Relaxed structures from a DFT study of one NH3 molecule in amorphous SiOₓ with x = 1.75 (modelled as Si40O70)

They can include metastable forms, forms that only their symmetry keeps from distorting, and reference structures, such as a clean host or a free molecule. Many lattices were held, and may come from another functional. Learned potentials proposed many of the starting structures, and made any amorphous part.

A cell of the film with one added NH3 (3 H, 1 N, 70 O and 40 Si atoms), relaxed in r2SCAN+rVV10:
114
Lattice="11.7661 0.1182 -0.249 0.117 11.8672 0.2287 -0.248 0.2287 11.9931" pbc="T T T"
N 5.086 1.689 -0.006
H 6.057 2.004 0.026
O 2.576 5.775 0.09
O 10.8 8.324 0.188
H 4.574 2.456 0.433
O 5.751 10.967 0.423
O 3.113 0.338 0.756
Si 9.382 7.802 0.785
O 8.037 1.352 1.032
O 0.145 5.455 1.028
O 4.547 4.348 1.149
O 4.881 8.178 1.084
Si 4.818 11.916 1.42
O 8.676 8.983 1.622
O 9.687 6.503 1.722
O 5.664 0.931 2.227
Si 11.132 5.85 2.162
Si 7.265 0.78 2.381
Si 5.423 4.753 2.442
O 5.937 6.278 2.439
O 6.72 3.798 2.506
Si 5.327 7.79 2.598
O 4.415 10.78 2.602
O 7.778 11.104 2.842
O 11.066 4.395 2.893
Si 7.955 9.508 2.975
O 6.55 8.72 3.152
O 2.043 7.231 3.491
O 11.516 8.851 3.503
O 7.664 1.679 3.67
O 4.5 4.509 3.747
Si 0.445 7.234 3.828
O 10.379 1.955 3.926
Si 7.458 3.273 3.857
Si 10.385 3.575 4.119
O 8.838 4.044 4.071
Si 3.462 7.807 4.064
Si 3.996 10.73 4.137
O 8.959 9.22 4.218
O 3.163 9.364 4.415
O 10.678 11.202 4.457
Si 10.501 9.6 4.555
O 3.022 11.945 4.601
Si 10.796 0.757 4.943
O 6.581 3.686 5.155
Si 5.008 4.089 5.248
O 5.28 10.638 5.153
O 0.597 0.965 5.406
O 0.199 6.773 5.392
O 3.887 7.006 5.414
O 4.25 2.707 5.601
Si 2.088 0.465 5.731
O 10.893 9.088 6.053
Si 11.112 4.107 6.256
O 10.004 0.769 6.386
O 0.906 4.415 6.528
Si 4.338 5.927 6.539
Si 0.241 7.822 6.641
O 1.739 8.438 6.606
O 6.558 8.879 6.739
Si 5.504 10.114 6.667
Si 3.275 2.143 6.784
O 10.065 5.228 6.781
O 2.01 11.041 6.913
O 7.899 6.566 7.172
O 4.117 9.556 7.326
O 11.023 2.9 7.353
Si 2.502 9.602 7.421
Si 2.155 4.067 7.499
O 3.105 5.393 7.462
O 6.062 11.392 7.494
O 5.345 6.663 7.568
Si 6.7 7.539 7.652
Si 10.094 1.642 7.781
Si 8.939 5.553 7.891
O 4.21 1.468 7.952
O 6.79 1.923 8.094
O -0.047 7.189 8.085
Si 5.643 0.781 8.234
O 8.206 4.193 8.428
Si 8.135 2.585 8.741
O 1.973 9.403 8.925
O 10.857 0.87 8.997
O 1.577 3.819 8.987
O 9.651 6.335 9.128
O 7.006 7.967 9.171
Si 11.073 7.113 9.314
O 5.696 12.088 9.974
O 10.801 10.406 10.298
O 2.327 1.732 10.446
O 8.04 2.356 10.379
Si 2.099 3.316 10.412
O 0.278 6.013 10.419
Si 2.383 9.472 10.473
O 3.516 4.086 10.711
Si 6.978 8.457 10.706
O 3.715 8.608 10.654
O 7.257 10.061 10.737
Si 10.966 11.974 10.66
Si 11.282 8.935 10.775
O 2.717 11.005 10.824
H 4.549 1.874 11.011
Si 6.56 11.452 11.201
O 4.829 6.352 11.315
O 1.128 8.906 11.334
Si 2.039 0.426 11.375
O 9.63 0.556 11.386
O 0.434 0.284 11.525
Si 8.117 1.122 11.483
O 1.038 3.792 11.546
O 8.148 7.678 11.537
Si 4.903 7.973 11.536
Si 3.745 5.277 11.79
Si 0.845 5.398 11.789

A cell of the film with one added NH3 (3 H, 1 N, 70 O and 40 Si atoms), relaxed in r2SCAN+rVV10:
114
Lattice="11.5851 -0.0568 -0.227 -0.0569 11.7447 0.1426 -0.2268 0.1419 12.2614" pbc="T T T"
Si 4.289 2.929 -0.047
Si 6.385 4.832 0.021
O 3.614 4.344 0.386
Si 9.369 4.529 0.352
O 2.747 6.866 0.359
Si 2.481 8.457 0.386
Si 2.378 5.326 0.648
O 10.243 5.86 0.635
O 7.363 7.961 0.562
O 5.046 11.34 0.734
O 10.824 8.422 0.801
O 3.922 1.829 1.083
O 6.066 5.263 1.548
O 9.02 3.787 1.739
Si 10.454 7.108 1.654
Si 4.368 0.431 1.781
H 0.532 11.253 1.841
O 2.032 8.891 1.863
O 1.914 5.125 2.173
Si 7.575 7.861 2.166
O 9.116 7.428 2.492
O 3.026 11.391 2.494
H 11.445 10.121 2.668
O 7.241 9.302 2.846
N 0.631 10.834 2.768
Si 6.278 6.145 2.897
O 5.32 0.79 3.042
O 11.32 4.126 3.044
O 0.024 6.792 2.95
Si 2.444 9.945 3.047
Si 9.793 3.577 3.141
Si 0.8 5.402 3.29
O 9.924 1.968 3.387
O 3.982 9.228 3.362
O 4.812 6.616 3.458
H 0.514 11.577 3.46
O 7.12 5.373 4.059
Si 4.473 7.991 4.275
Si 6.988 9.472 4.442
Si 5.731 0.529 4.581
O 1.821 9.683 4.569
Si 8.413 4.584 4.72
O 1.491 5.489 4.741
O 9.612 11.394 4.725
Si 10.109 1.185 4.788
O 6.645 10.995 4.77
O 5.878 8.437 4.975
O 6.563 1.796 5.139
O 8.363 9.123 5.216
O 0.091 1.237 5.413
O 3.377 7.734 5.439
O 4.467 0.213 5.539
Si 7.724 2.682 5.834
O 9.171 1.889 5.911
Si 2.324 8.885 5.893
Si 9.264 10.293 5.859
O 1.766 3.18 6.035
Si 1.337 4.743 6.168
O 10.646 9.65 6.345
O 11.341 4.712 6.353
Si 9.87 5.436 6.44
Si 1.136 1.772 6.526
O 10.209 7.027 6.499
O 1.107 8.149 6.667
O 2.285 0.696 6.809
O 3.068 9.949 6.875
Si 11.171 8.254 6.951
Si 3.548 11.498 6.992
O 8.463 11.021 7.057
O 2.346 5.432 7.225
O 7.27 3.046 7.348
O 9.124 4.931 7.811
O 0.295 1.993 7.882
Si 7.646 10.796 8.418
Si 7.932 4.023 8.461
O 7.073 9.268 8.456
O 11.086 8.381 8.555
O 6.386 11.8 8.554
Si 3.05 5.49 8.68
O 4.447 6.321 8.712
Si 4.862 0.136 8.835
O 6.757 4.969 9.028
O 3.407 3.992 9.177
O 4.537 1.67 9.261
Si 0.523 2.464 9.397
O 0.429 4.076 9.471
O 8.54 3.048 9.596
Si 5.844 6.21 9.564
O 8.737 7.56 9.61
O 8.708 11.046 9.614
O 1.968 6.16 9.7
Si 7.203 8.148 9.658
Si 10.329 7.745 9.843
O 1.955 1.938 9.943
O 10.905 1.812 10.046
Si 3.451 2.605 10.018
O 10.932 6.253 10.052
Si 0.672 5.41 10.343
O 4.551 10.977 10.319
Si 9.55 2.42 10.678
O 5.453 5.894 11.133
Si 9.021 11.292 11.185
O 8.925 1.116 11.418
O 10.499 10.674 11.512
Si 11.009 9.115 11.579
O 9.941 3.617 11.693
O 1.039 9.06 11.662
Si 6.846 9.268 11.712
Si 4.79 10.349 11.821
O 0.973 5.033 11.884
O 7.74 5.079 11.942
O 7.931 10.464 12.036
O 3.583 9.323 12.121
O 5.662 3.426 12.15

A cell of the film with one added NH3 (3 H, 1 N, 70 O and 40 Si atoms), relaxed in r2SCAN+rVV10:
114
Lattice="11.5851 -0.0568 -0.227 -0.0569 11.7447 0.1426 -0.2268 0.1419 12.2614" pbc="T T T"
Si 6.425 4.785 -0.056
Si 9.396 4.468 0.319
O 3.642 4.394 0.409
Si 2.436 8.507 0.439
O 2.71 6.918 0.492
O 10.268 5.799 0.581
O 7.3 7.868 0.567
Si 2.385 5.354 0.691
O 10.723 8.383 0.782
O 5.005 11.352 0.787
O 3.896 1.884 1.094
O 6.127 5.229 1.449
Si 10.398 7.05 1.618
O 9.035 3.765 1.728
Si 4.32 0.484 1.793
O 2.005 9.048 1.906
O 1.976 5.088 2.229
Si 7.462 7.628 2.185
O 9.039 7.217 2.452
O 2.965 11.434 2.52
O 7.228 9.113 2.848
O 0.029 6.778 2.871
O 11.351 4.116 3.039
H 4.191 4.223 3.006
Si 6.146 5.867 2.976
O 5.244 0.873 3.076
Si 9.82 3.569 3.129
Si 2.713 9.923 3.058
H 5.55 3.311 3.208
Si 0.799 5.413 3.284
O 4.173 9.253 3.338
O 9.943 1.964 3.387
N 5.102 4.192 3.473
O 4.77 6.642 3.53
O 7.231 5.461 4.171
Si 4.546 8.012 4.338
Si 7.036 9.42 4.415
O 1.863 9.833 4.445
H 4.919 4.153 4.477
Si 5.79 0.502 4.564
O 6.695 10.978 4.582
Si 8.491 4.588 4.741
O 1.469 5.57 4.742
Si 10.192 1.185 4.779
O 9.673 11.399 4.777
O 6.644 1.771 5.096
O 5.909 8.466 5.084
O 8.405 9.139 5.217
O 0.171 1.285 5.392
O 3.338 7.872 5.401
O 4.591 0.141 5.585
Si 7.809 2.657 5.82
Si 2.254 9.009 5.814
O 9.257 1.886 5.919
Si 9.227 10.338 5.905
O 1.809 3.273 5.992
Si 1.345 4.819 6.169
O 11.373 4.761 6.406
Si 1.201 1.855 6.489
Si 9.885 5.447 6.466
O 10.174 7.051 6.506
O 1.009 8.253 6.501
O 10.539 9.712 6.569
O 2.409 0.847 6.774
O 2.948 10.043 6.853
Si 11.135 8.275 6.968
O 8.307 11.075 7.017
Si 3.574 11.536 7.008
O 2.353 5.518 7.221
O 7.307 3.011 7.322
O 0.358 2.06 7.845
O 9.141 4.921 7.829
Si 7.935 4.006 8.443
Si 7.59 10.804 8.428
O 6.416 0.082 8.497
O 7.004 9.281 8.466
O 11.213 8.265 8.575
Si 3.029 5.514 8.691
O 4.431 6.332 8.709
Si 4.835 0.142 8.892
O 6.733 4.958 8.941
O 3.355 3.991 9.141
O 4.498 1.68 9.292
Si 0.502 2.461 9.386
O 0.412 4.065 9.531
Si 5.854 6.203 9.516
O 8.752 7.609 9.54
O 8.504 3.049 9.607
Si 7.198 8.147 9.648
O 8.696 11.003 9.589
O 1.949 6.157 9.729
Si 10.343 7.729 9.843
O 10.85 1.765 9.951
O 1.92 1.927 9.965
Si 3.399 2.622 10.013
O 10.895 6.222 10.104
Si 0.653 5.408 10.384
O 4.517 10.992 10.378
Si 9.527 2.374 10.65
O 5.478 5.851 11.075
Si 8.988 11.251 11.17
O 8.881 1.079 11.38
O 10.467 10.654 11.488
Si 10.961 9.103 11.595
O 9.975 3.533 11.688
O 0.997 9.049 11.711
Si 6.822 9.206 11.749
O 7.779 4.98 11.858
O 0.989 5.059 11.928
Si 4.778 10.348 11.87
O 7.905 10.416 12.024
O 5.646 3.389 12.087
Si 4.036 3.106 12.191
O 3.55 9.344 12.172

A cell of the film with one added NH3 (3 H, 1 N, 70 O and 40 Si atoms), relaxed in r2SCAN+rVV10:
114
Lattice="11.5851 -0.0568 -0.227 -0.0569 11.7447 0.1426 -0.2268 0.1419 12.2614" pbc="T T T"
Si 4.252 2.895 -0.038
Si 6.408 4.738 -0.023
Si 9.396 4.518 0.325
O 3.632 4.324 0.432
O 2.739 6.858 0.385
Si 2.501 8.455 0.413
O 7.375 7.958 0.528
O 10.236 5.866 0.613
Si 2.398 5.315 0.696
O 5.088 11.329 0.733
O 10.803 8.431 0.777
O 3.883 1.775 1.08
O 6.128 5.13 1.515
Si 10.453 7.12 1.633
O 9.058 3.793 1.722
Si 4.395 0.401 1.784
O 2.124 8.912 1.912
Si 7.571 7.82 2.132
O 1.959 5.13 2.23
O 9.109 7.396 2.475
O 3.144 11.234 2.535
Si 6.293 6.078 2.813
O 7.2 9.226 2.848
O 0.039 6.806 2.912
O 5.331 0.826 3.038
Si 9.829 3.582 3.124
O 11.349 4.152 3.078
Si 2.861 9.729 3.099
Si 0.815 5.438 3.308
O 4.82 6.509 3.346
O 9.949 1.98 3.368
O 4.224 8.974 3.514
O 7.13 5.347 4.029
Si 6.974 9.398 4.446
O 1.875 9.768 4.404
Si 5.743 0.513 4.573
Si 4.591 7.638 4.553
Si 8.442 4.576 4.692
O 6.533 10.902 4.741
Si 10.177 1.211 4.768
O 1.489 5.574 4.77
O 9.637 11.433 4.761
O 6.658 1.73 5.116
O 6.015 8.275 5.085
O 8.394 9.172 5.186
O 0.153 1.297 5.388
O 3.256 7.796 5.491
O 4.475 0.287 5.552
H 5.88 5.684 5.593
H 4.261 5.387 5.719
Si 7.782 2.663 5.812
N 4.977 6.106 5.811
Si 2.232 8.999 5.801
O 9.257 1.94 5.904
Si 9.196 10.371 5.888
O 1.764 3.289 6.045
Si 1.306 4.837 6.2
O 11.322 4.819 6.388
Si 9.829 5.502 6.429
Si 1.151 1.864 6.513
O 10.111 7.104 6.47
O 0.959 8.294 6.499
O 10.494 9.754 6.59
O 2.329 0.841 6.848
H 4.959 6.414 6.784
O 2.946 10.059 6.808
Si 11.091 8.309 6.956
O 8.281 11.12 6.995
Si 3.527 11.566 6.984
O 7.29 3.042 7.314
O 2.325 5.513 7.272
O 0.275 2.082 7.847
O 9.085 4.98 7.795
Si 7.915 4.038 8.433
O 7.051 9.273 8.436
Si 7.59 10.819 8.409
O 11.19 8.247 8.561
O 6.338 11.807 8.636
Si 3.003 5.516 8.747
O 4.413 6.348 8.757
Si 4.807 0.142 8.859
O 6.702 4.974 8.953
O 3.369 4.009 9.197
O 4.489 1.681 9.275
Si 0.487 2.484 9.38
O 0.408 4.092 9.514
O 8.514 3.096 9.593
Si 5.844 6.212 9.576
O 8.763 7.594 9.571
Si 7.222 8.159 9.64
O 8.706 11.044 9.561
O 1.935 6.172 9.778
O 1.909 1.939 9.93
Si 10.358 7.738 9.859
O 10.854 1.801 9.979
Si 3.397 2.608 10.028
O 10.899 6.234 10.157
O 4.471 10.979 10.335
Si 0.644 5.402 10.421
Si 9.527 2.424 10.651
O 5.468 5.845 11.13
Si 9.023 11.297 11.136
O 8.891 1.119 11.369
O 10.5 10.686 11.448
Si 11.022 9.142 11.58
O 9.971 3.599 11.674
O 1.058 9.082 11.713
Si 6.858 9.271 11.686
Si 4.796 10.343 11.814
O 0.984 5.002 11.947
O 7.758 4.998 11.885
O 7.939 10.468 11.994
O 5.635 3.351 12.094
O 3.622 9.288 12.147

A cell of the film with one added NH3 (3 H, 1 N, 70 O and 40 Si atoms), relaxed in r2SCAN+rVV10:
114
Lattice="11.5851 -0.0568 -0.227 -0.0569 11.7447 0.1426 -0.2268 0.1419 12.2614" pbc="T T T"
Si 6.402 4.808 0.014
O 3.634 4.369 0.392
Si 9.384 4.509 0.351
Si 2.451 8.473 0.384
O 2.703 6.884 0.464
O 10.258 5.835 0.634
O 7.402 7.927 0.558
Si 2.378 5.318 0.69
O 10.793 8.404 0.744
O 5.019 11.306 0.783
O 3.901 1.828 1.068
O 6.085 5.214 1.549
Si 10.478 7.101 1.628
O 9.026 3.777 1.741
Si 4.339 0.448 1.791
O 1.995 9.035 1.832
O 1.944 5.066 2.215
Si 7.611 7.808 2.161
O 9.148 7.38 2.496
O 2.993 11.373 2.509
O 7.258 9.235 2.85
Si 6.317 6.089 2.893
O 0.086 6.805 2.886
Si 2.727 9.856 3.007
O 5.261 0.809 3.069
Si 9.799 3.566 3.144
O 11.315 4.147 3.068
Si 0.809 5.406 3.297
O 4.167 9.122 3.255
O 9.921 1.962 3.388
O 4.857 6.535 3.5
O 7.141 5.34 4.07
Si 4.551 7.916 4.291
Si 7.019 9.448 4.438
O 1.873 9.741 4.386
Si 5.734 0.505 4.591
Si 8.431 4.55 4.73
O 6.655 10.977 4.679
Si 10.142 1.194 4.79
O 1.47 5.552 4.757
O 9.645 11.401 4.775
O 5.915 8.411 5.015
O 6.583 1.762 5.145
O 8.387 9.135 5.232
O 3.342 7.775 5.346
O 0.111 1.311 5.421
O 4.522 0.126 5.574
Si 7.739 2.656 5.84
Si 2.27 8.932 5.76
O 9.196 1.891 5.922
Si 9.227 10.334 5.907
O 1.783 3.265 6.044
Si 1.328 4.813 6.188
O 11.337 4.766 6.389
Si 9.846 5.448 6.442
Si 1.179 1.837 6.501
O 10.142 7.053 6.458
O 1.009 8.204 6.456
O 10.56 9.702 6.533
O 2.351 0.783 6.698
O 2.982 9.961 6.777
Si 11.135 8.249 6.917
O 8.338 11.07 7.037
Si 3.519 11.483 7.011
O 7.271 3.038 7.347
O 2.321 5.523 7.25
O 9.103 4.949 7.817
O 0.376 2.012 7.89
Si 7.57 10.829 8.425
O 6.388 0.097 8.456
Si 7.91 4.032 8.456
O 11.224 8.231 8.528
O 6.993 9.299 8.466
Si 3.019 5.517 8.711
H 0.936 11.008 8.704
O 4.418 6.344 8.757
Si 4.792 0.112 8.852
O 6.722 4.978 9
O 3.355 3.999 9.163
N 1.799 10.889 9.237
O 4.426 1.642 9.264
Si 0.494 2.498 9.407
H 1.868 9.892 9.441
O 0.378 4.106 9.49
O 8.755 7.621 9.501
O 8.495 3.078 9.616
Si 5.838 6.22 9.572
Si 7.205 8.162 9.64
O 8.672 11.044 9.593
O 1.941 6.172 9.749
Si 10.344 7.74 9.809
O 10.842 1.807 9.977
Si 3.405 2.627 10.034
O 1.891 2.005 10.061
O 10.89 6.246 10.136
H 1.64 11.351 10.132
Si 0.642 5.417 10.389
O 4.575 10.968 10.365
Si 9.516 2.417 10.666
O 5.47 5.891 11.144
Si 9.005 11.29 11.163
O 8.894 1.111 11.398
O 10.492 10.678 11.447
Si 10.988 9.124 11.545
O 1.024 9.034 11.638
O 9.949 3.591 11.692
Si 6.864 9.244 11.723
O 0.977 5.029 11.921
O 7.755 5.056 11.934
Si 4.799 10.327 11.852
O 7.936 10.452 12.032
O 5.662 3.409 12.138
O 3.575 9.299 12.118
Si 4.056 3.085 12.211

A cell of the film with one added NH3 (3 H, 1 N, 70 O and 40 Si atoms), relaxed in r2SCAN+rVV10:
114
Lattice="11.5851 -0.0568 -0.227 -0.0569 11.7447 0.1426 -0.2268 0.1419 12.2614" pbc="T T T"
Si 4.178 3.008 -0.011
O 5.794 3.31 -0.05
Si 6.323 4.851 0.06
O 3.544 4.442 0.417
Si 9.324 4.565 0.397
O 2.729 6.996 0.433
Si 2.395 8.573 0.411
O 7.278 8.024 0.576
Si 2.342 5.456 0.722
O 10.162 5.914 0.683
O 10.722 8.483 0.772
O 4.985 11.441 0.831
O 3.753 1.899 1.098
H 7.48 1.473 1.458
O 6.002 5.285 1.586
Si 10.385 7.193 1.664
Si 4.225 0.534 1.831
O 9.007 3.801 1.781
O 1.92 9.047 1.888
H 7.394 11.627 1.935
N 7.777 0.781 2.148
H 8.793 0.755 2.085
Si 7.5 7.904 2.178
O 1.939 5.284 2.266
O 9.042 7.491 2.505
O 2.91 11.392 2.508
Si 6.244 6.158 2.931
O -0.017 6.919 2.944
O 7.145 9.338 2.863
O 11.313 4.265 3.04
Si 2.66 9.886 3.046
O 5.081 0.932 3.134
Si 9.817 3.653 3.175
Si 0.769 5.55 3.331
O 4.1 9.152 3.303
O 10.05 2.069 3.444
O 4.785 6.564 3.574
O 7.123 5.411 4.068
Si 4.492 7.958 4.351
O 1.831 9.805 4.444
Si 6.923 9.525 4.462
Si 5.666 0.626 4.606
Si 8.412 4.631 4.739
Si 10.137 1.256 4.83
O 1.41 5.655 4.804
O 6.471 11.018 4.752
O 9.571 11.49 4.759
O 5.878 8.432 5.041
O 6.558 1.843 5.164
O 8.315 9.231 5.217
O 3.31 7.87 5.444
O 0.093 1.266 5.521
O 4.439 0.345 5.629
Si 7.722 2.733 5.845
Si 2.236 9.034 5.837
O 9.177 1.969 5.936
Si 9.174 10.414 5.889
O 1.701 3.317 6.042
Si 1.268 4.873 6.214
O 11.281 4.833 6.421
Si 9.803 5.541 6.459
O 10.119 7.14 6.463
O 10.515 9.781 6.486
Si 1.109 1.908 6.585
O 0.988 8.306 6.551
O 2.938 10.101 6.834
O 2.285 0.884 6.936
Si 11.084 8.351 6.945
O 8.293 11.134 7.04
Si 3.493 11.621 7.048
O 2.263 5.564 7.287
O 7.251 3.123 7.351
O 9.045 5.065 7.833
O 0.253 2.174 7.922
Si 7.545 10.877 8.434
O 6.369 0.153 8.499
Si 7.875 4.118 8.466
O 6.955 9.352 8.472
O 11.098 8.361 8.555
Si 2.958 5.588 8.748
O 4.362 6.408 8.784
Si 4.788 0.231 8.901
O 6.673 5.039 9.027
O 3.301 4.077 9.212
O 4.463 1.773 9.3
Si 0.457 2.557 9.459
O 8.49 3.165 9.612
O 0.36 4.159 9.61
Si 5.779 6.272 9.602
O 8.673 7.682 9.587
O 8.646 11.086 9.601
Si 7.125 8.229 9.668
O 1.885 6.251 9.782
Si 10.269 7.827 9.847
O 1.881 2.005 9.999
O 10.824 1.863 10.053
Si 3.365 2.693 10.053
O 10.83 6.33 10.133
Si 0.587 5.514 10.444
O 4.472 11.104 10.405
Si 9.481 2.494 10.685
O 5.409 5.923 11.17
Si 8.95 11.363 11.171
O 8.817 1.188 11.386
O 10.428 10.762 11.496
Si 10.93 9.208 11.578
O 9.895 3.665 11.722
O 0.963 9.129 11.674
Si 6.768 9.341 11.732
Si 4.726 10.464 11.894
O 7.679 5.076 11.994
O 0.893 5.198 12
O 7.865 10.53 12.032
O 3.5 9.462 12.195

A cell of the film with one added NH3 (3 H, 1 N, 70 O and 40 Si atoms), relaxed in r2SCAN+rVV10:
114
Lattice="11.5851 -0.0568 -0.227 -0.0569 11.7447 0.1426 -0.2268 0.1419 12.2614" pbc="T T T"
Si 9.442 4.435 0.291
O 3.684 4.353 0.383
Si 2.483 8.469 0.407
O 2.764 6.881 0.461
O 7.348 7.832 0.538
O 10.309 5.77 0.553
Si 2.432 5.319 0.667
O 10.762 8.355 0.753
O 5.056 11.312 0.76
O 3.941 1.842 1.06
O 6.17 5.192 1.422
Si 10.441 7.021 1.59
O 9.083 3.735 1.702
Si 4.368 0.444 1.764
O 2.052 9.008 1.875
O 2.026 5.061 2.207
Si 7.505 7.592 2.156
O 9.083 7.185 2.428
O 3.014 11.393 2.491
O 0.075 6.75 2.84
O 7.267 9.078 2.816
O 5.289 0.839 3.047
O 11.398 4.089 3.011
H 4.222 4.199 2.983
Si 6.19 5.829 2.95
Si 2.76 9.881 3.028
Si 9.869 3.537 3.102
H 5.576 3.274 3.166
Si 0.845 5.387 3.258
O 4.219 9.212 3.31
O 9.996 1.932 3.357
N 5.137 4.156 3.442
O 4.822 6.606 3.519
O 7.274 5.417 4.141
Si 4.596 7.979 4.319
H 4.962 4.109 4.448
Si 7.086 9.39 4.382
O 1.907 9.791 4.413
Si 5.838 0.468 4.534
O 6.751 10.951 4.546
Si 10.243 1.152 4.75
Si 8.536 4.549 4.714
O 1.509 5.547 4.718
O 9.73 11.365 4.747
O 6.686 1.74 5.069
O 5.958 8.443 5.06
O 8.459 9.107 5.177
O 0.222 1.257 5.364
O 3.39 7.843 5.385
O 4.642 0.097 5.555
Si 7.856 2.621 5.793
Si 2.298 8.975 5.788
O 9.304 1.849 5.888
Si 9.277 10.305 5.873
O 1.855 3.249 5.964
Si 1.387 4.794 6.145
O 11.414 4.73 6.381
Si 9.926 5.415 6.438
Si 1.251 1.829 6.461
O 10.215 7.019 6.475
O 1.053 8.217 6.472
O 10.585 9.679 6.544
O 2.465 0.826 6.742
O 2.981 10.017 6.826
Si 11.18 8.24 6.939
O 8.352 11.039 6.984
Si 3.621 11.504 6.978
O 2.39 5.492 7.199
O 7.356 2.974 7.296
O 0.408 2.029 7.816
O 9.181 4.892 7.801
Si 7.979 3.973 8.415
O 7.051 9.246 8.436
Si 7.636 10.769 8.395
O 11.259 8.225 8.546
O 6.405 11.792 8.606
Si 3.071 5.481 8.667
O 4.473 6.298 8.684
Si 4.882 0.108 8.862
O 6.773 4.921 8.913
O 3.397 3.956 9.109
O 4.546 1.646 9.262
Si 0.55 2.426 9.36
O 0.459 4.03 9.509
Si 5.898 6.168 9.489
O 8.797 7.572 9.509
O 8.551 3.019 9.581
Si 7.244 8.111 9.618
O 8.743 10.971 9.556
O 1.995 6.121 9.711
Si 10.387 7.692 9.814
O 10.896 1.731 9.922
O 1.967 1.89 9.938
Si 3.445 2.588 9.983
O 10.939 6.186 10.079
O 4.568 10.959 10.349
Si 0.698 5.372 10.363
Si 9.574 2.342 10.623
O 5.524 5.816 11.049
Si 9.035 11.217 11.137
O 8.928 1.044 11.35
O 10.514 10.62 11.454
Si 11.005 9.068 11.565
O 10.021 3.5 11.662
O 1.04 9.006 11.682
Si 6.87 9.169 11.719
O 7.823 4.943 11.83
Si 4.825 10.311 11.839
O 1.03 5.026 11.908
O 7.953 10.38 11.991
O 5.69 3.353 12.057
O 3.594 9.31 12.138
Si 4.081 3.068 12.162
Si 6.243 4.891 12.178

A cell of the film with one added NH3 (3 H, 1 N, 70 O and 40 Si atoms), relaxed in r2SCAN+rVV10:
114
Lattice="11.761 0.0238 -0.1017 0.0239 11.9247 -0.0263 -0.1014 -0.0263 11.8076" pbc="T T T"
Si 3.417 4.836 0.148
Si 7.546 3.274 0.296
Si 5.555 5.669 0.478
O 6.403 4.314 0.718
Si 1.795 10.808 0.706
O 10.619 0.663 0.788
Si 0.48 0.86 0.932
Si 9.677 11.29 0.976
O 9.855 7.286 1.059
O 11.022 3.868 1.193
O 1.505 7.4 1.449
O 7.934 2.339 1.542
O 2.658 5.054 1.577
O 5.66 6.531 1.848
O 10.581 10.197 1.752
O 8.36 11.676 1.824
Si 1.593 6.02 2.335
O 0.876 1.482 2.364
Si 11.446 4.716 2.537
Si 7.91 1.119 2.594
Si 9.594 7.12 2.66
Si 2.272 10.126 2.886
O 8.013 7.105 2.967
O 10.237 5.681 3.087
O 3.505 9.08 3.135
O 6.403 0.989 3.182
Si 6.481 6.668 3.228
Si 10.985 9.796 3.272
O 10.27 8.35 3.508
O 0.836 9.583 3.492
O 2.659 11.474 3.684
O 9.003 1.333 3.779
Si 0.443 1.984 3.837
O 0.039 3.573 3.781
O 2.098 6.429 3.822
O 6.476 5.236 3.997
O 5.716 7.821 4.07
O 10.517 11.039 4.234
Si 4.436 8.74 4.426
Si 10.359 0.755 4.489
Si 5.905 1.26 4.702
O 1.787 1.793 4.743
O 4.305 1.112 4.944
Si 2.783 0.53 4.971
O 6.401 2.76 5.065
O 4.922 10.12 5.104
Si 5.959 4.305 5.206
O 4.335 4.326 5.293
Si 2.387 6.771 5.379
O 3.494 7.96 5.487
O 6.628 0.116 5.616
O 10.245 1.128 6.071
O 1.023 7.245 6.139
Si 5.768 10.854 6.265
O 2.353 11.629 6.275
Si 3.327 4.96 6.418
O 6.571 4.922 6.587
O 2.133 3.995 6.906
O 6.584 9.718 7.044
H 11.452 4.272 7.217
H 9.81 4.382 7.203
O 0.846 1.921 7.263
Si 11.208 1.158 7.39
O 4.83 11.588 7.35
O 1.542 9.419 7.508
Si 0.901 7.948 7.595
Si 1.567 11.027 7.572
O 0.025 11.525 7.602
O 3.524 1.921 7.826
N 10.615 4.179 7.795
O 4.228 5.122 7.774
Si 2.096 2.709 7.873
O 11.108 7.977 7.931
Si 5.829 5.245 7.992
O 8.51 8.519 8.161
Si 4.761 0.966 8.311
O 6.134 1.795 8.289
H 10.666 4.913 8.504
O 6.051 6.752 8.492
Si 7.265 9.508 8.486
O 8.517 2.765 8.671
O 1.728 7.058 8.673
Si 9.955 8.579 8.876
O 7.826 10.927 9.046
O 2.263 11.445 8.981
Si 9.992 2.179 9.092
O 6.359 4.245 9.14
Si 7.017 2.762 9.238
O 10.303 10.12 9.236
O 1.767 3.05 9.419
O 6.275 8.953 9.652
O 4.559 0.418 9.823
Si 5.546 7.523 9.83
O 9.612 0.753 9.874
O 3.938 7.741 9.925
Si 9.21 11.152 9.867
Si 2.447 7.105 10.136
O 9.747 7.743 10.241
Si 3.025 0.168 10.287
O 10.599 3.054 10.34
O 2.583 5.588 10.719
Si 2.181 2.256 10.788
O 6.988 2.36 10.815
O 10.831 5.555 11.063
O 6.002 6.641 11.113
O 9.045 10.666 11.4
Si 10.291 4.1 11.518
Si 10.585 7.117 11.467
O 3.213 3.218 11.609
O 3.001 11.121 11.564
O 0.846 1.95 11.659
O 8.691 4.181 11.693
Si 0.96 7.948 11.764
O 0.881 9.575 11.769
